## chalcopyrite ZnGeAs2 (space group I-42d), (110) surface
r2SCAN results
surface energy σ: 0.71 J/m²